r2SCAN+rVV10 predicts that Ti2Si2N5 (P-3m1) has an E_form of -1.53 eV atom⁻¹.
DFT-r2SCAN gives TiAs (P6_3/mmc) an E_form of -1.06 eV atom⁻¹.